HISS gives an O vacancy with added H near the interface of amorphous HfO2 on amorphous InGa3Zn2O8 (5.8 Å into the amorphous HfO2 from interface 1) (remark: one site in one model; shallow levels aren't counted; the passivant doesn't stay bonded at the defect) a stable charge across the gap of amorphous InGa3Zn2O8 of 3 e. r²SCAN predicts that Sn on Ga's site near the interface of amorphous Al2O3 on amorphous InGa3Zn2O8 (2.2 Å into the amorphous InGa3Zn2O8 from interface 1) (remark: one site in one model; shallow levels aren't counted) has a stable charge across the gap of amorphous InGa3Zn2O8 of 1 e.